First-principles data

B2GP-PLYP-D3(BJ)//ωB97X-D3(BJ) predicts that the gas-phase dissociative ionization e⁻ + BS → B⁺ + S + 2 e⁻ (remark: not checked against measurements) has a thermochemical threshold at 0 K of 14.19 eV.
CCSD(T)//ωB97X-D3(BJ) gives the gas-phase dissociative ionization e⁻ + PhCOOH → Ph⁺ + HOCO + 2 e⁻ (parent molecule: benzoic acid) a thermochemical threshold at 0 K of 12.88 eV.
r²SCAN-D4//ωB97X-D3(BJ) gives dissociative electron attachment to gas-phase C6F6 yielding F⁻ and C6F5 (parent molecule: hexafluorobenzene) (remark: not checked against measurements) a thermochemical threshold at 0 K of 1.81 eV.
PBE0-D3(BJ)//ωB97X-D3(BJ) predicts that the gas-phase dissociative ionization e⁻ + ZnH(NMe2) → Zn(NMe2) + H⁺ + 2 e⁻ (remark: not checked against measurements) has a thermochemical threshold at 0 K of 16.98 eV.
B2GP-PLYP-D3(BJ)//ωB97X-D3(BJ) gives ReBr4⁺ formation from gas-phase ReBr5 (e⁻ + ReBr5 → ReBr4⁺ + Br + 2e⁻) (remark: not checked against measurements) a thermochemical threshold at 0 K of 9.88 eV.
CCSD(T)//ωB97X-D3(BJ) predicts that dissociative electron attachment to gas-phase OsI3 yielding OsI2⁻ + I (remark: not checked against measurements) has a thermochemical threshold at 0 K of -0.84 eV.
PBE0-D3(BJ)//ωB97X-D3(BJ) predicts that the gas-phase dissociative electron attachment e⁻ + SiMeF2 → SiF2 + CH3⁻ (remark: not checked against measurements) has a thermochemical threshold at 0 K of 2.02 eV.
PBE0-D3(BJ)//ωB97X-D3(BJ) gives the gas-phase dissociative electron attachment e⁻ + ZrCpH3 → ZrCpH2⁻ + H (remark: not checked against measurements) a thermochemical threshold at 0 K of 2.25 eV.
r²SCAN-D4//ωB97X-D3(BJ) gives the gas-phase reaction e + Co(OAc) → Co⁺ + OAc + 2e (remark: not checked against measurements) a thermochemical threshold at 0 K of 11.51 eV.
ωB97M-V//ωB97X-D3(BJ) predicts that the gas-phase dissociative ionization e⁻ + MoCp(allyl)(CO)2 → MoCp(allyl)(CO) + CO⁺ + 2 e⁻ (remark: not checked against measurements; a ground state's spin is unsure) has a thermochemical threshold at 0 K of 16.10 eV.
PBE0-D3(BJ)//ωB97X-D3(BJ) predicts that dissociative electron attachment to gas-phase CoClBr yielding CoBr⁻ + Cl (remark: not checked against measurements; a ground state's spin is unsure) has a thermochemical threshold at 0 K of 2.71 eV.
PBE0-D3(BJ)//ωB97X-D3(BJ) predicts that dissociative electron ionisation of an isolated PbH4 molecule giving neutral PbH3, H⁺ and 2 outgoing electrons (remark: not checked against measurements) has a thermochemical threshold at 0 K of 16.38 eV.
B2GP-PLYP-D3(BJ)//ωB97X-D3(BJ) gives the electron-induced heterolytic cleavage GaHF2 → GaF2⁺ + H⁻ in the gas phase (remark: not checked against measurements) a thermochemical threshold at 0 K of 12.06 eV.
B2GP-PLYP-D3(BJ)//ωB97X-D3(BJ) predicts that the gas-phase dissociative ionization e⁻ + AlCl2(OPh) → AlCl2 + OPh⁺ + 2 e⁻ (remark: not checked against measurements) has a thermochemical threshold at 0 K of 12.68 eV.
B2GP-PLYP-D3(BJ)//ωB97X-D3(BJ) gives the electron-induced heterolytic cleavage HCS → CH⁺ + S⁻ in the gas phase (remark: not checked against measurements) a thermochemical threshold at 0 K of 14.76 eV.
PBE0-D3(BJ)//ωB97X-D3(BJ) predicts that the electron-induced heterolytic cleavage MoO2I2 → MoOI2⁺ + O⁻ in the gas phase (remark: not checked against measurements) has a thermochemical threshold at 0 K of 13.04 eV.
r²SCAN-D4//ωB97X-D3(BJ) gives the gas-phase dissociative electron attachment e⁻ + YEtCl2 → YEtCl⁻ + Cl (remark: not checked against measurements) a thermochemical threshold at 0 K of 4.58 eV.
ωB97M-V//ωB97X-D3(BJ) gives the gas-phase dissociative ionization e⁻ + SiCl3(NEt2) → SiCl3⁺ + NEt2 + 2 e⁻ (remark: not checked against measurements) a thermochemical threshold at 0 K of 11.97 eV.
r²SCAN-D4//ωB97X-D3(BJ) gives the gas-phase dissociative ionization e⁻ + In(acac) → In⁺ + acac + 2 e⁻ (acac: acetylacetonato) (remark: not checked against measurements) a thermochemical threshold at 0 K of 9.78 eV.
r²SCAN-D4//ωB97X-D3(BJ) gives the gas-phase dissociative electron attachment e⁻ + WH → W + H⁻ (remark: not checked against measurements; a ground state's spin is unsure) a thermochemical threshold at 0 K of 2.12 eV.
ωB97M-V//ωB97X-D3(BJ) predicts that the gas-phase dissociative electron attachment e⁻ + BMe2Et → BMeEt + CH3⁻ (remark: not checked against measurements) has a thermochemical threshold at 0 K of 4.42 eV.
r²SCAN-D4//ωB97X-D3(BJ) gives the gas-phase dissociative electron attachment e⁻ + HfMeF3 → HfMeF2⁻ + F (remark: not checked against measurements) a thermochemical threshold at 0 K of 6.35 eV.
B2GP-PLYP-D3(BJ)//ωB97X-D3(BJ) gives the gas-phase dissociative electron attachment e⁻ + NbCl5(OH2) → NbCl4(OH2)⁻ + Cl (remark: not checked against measurements) a thermochemical threshold at 0 K of 0.68 eV.
B2GP-PLYP-D3(BJ)//ωB97X-D3(BJ) predicts that the gas-phase dissociative ionization e⁻ + AlMe(Me-amd) → Al(Me-amd)⁺ + CH3 + 2 e⁻ (Me-amd: N,N'-dimethylacetamidinato) (remark: not checked against measurements) has a thermochemical threshold at 0 K of 8.49 eV.
ωB97M-V//ωB97X-D3(BJ) gives the gas-phase dissociative ionization e⁻ + ZrCl → Zr + Cl⁺ + 2 e⁻ (remark: not checked against measurements; a ground state's spin is unsure; an atom's spin-orbit lowering may be too small) a thermochemical threshold at 0 K of 17.62 eV.
ωB97M-V//ωB97X-D3(BJ) gives the gas-phase dissociative electron attachment e⁻ + Co(tmeda) → Co⁻ + tmeda (tmeda: tetramethylethylenediamine) (remark: not checked against measurements; a ground state's spin is unsure) a thermochemical threshold at 0 K of 0.08 eV.
B2GP-PLYP-D3(BJ)//ωB97X-D3(BJ) predicts that the gas-phase dissociative ionization e⁻ + CHClI → CClI⁺ + H + 2 e⁻ (remark: not checked against measurements) has a thermochemical threshold at 0 K of 12.22 eV.
B2GP-PLYP-D3(BJ)//ωB97X-D3(BJ) gives the gas-phase dissociative electron attachment e⁻ + EtCOOH → C2H5 + HOCO⁻ (parent molecule: propionic acid) (remark: not checked against measurements) a thermochemical threshold at 0 K of 2.52 eV.
r²SCAN-D4//ωB97X-D3(BJ) predicts that the gas-phase ion-pair formation e⁻ + InMe2(CH2Ph) → InMe(CH2Ph)⁺ + CH3⁻ + e⁻ (remark: not checked against measurements) has a thermochemical threshold at 0 K of 8.32 eV.
ωB97M-V//ωB97X-D3(BJ) gives the gas-phase ion-pair formation e⁻ + Ga(NMe2) → Ga⁺ + NMe2⁻ + e⁻ (remark: not checked against measurements) a thermochemical threshold at 0 K of 8.51 eV.
r²SCAN-D4//ωB97X-D3(BJ) gives the gas-phase reaction of Mg(O2CH) with a free electron to produce Mg and the O2CH⁻ anion (remark: not checked against measurements) a thermochemical threshold at 0 K of 0.50 eV.
PBE0-D3(BJ)//ωB97X-D3(BJ) predicts that the gas-phase ion-pair formation e⁻ + SiMe2Br → SiMe2⁺ + Br⁻ + e⁻ (remark: not checked against measurements) has a thermochemical threshold at 0 K of 7.61 eV.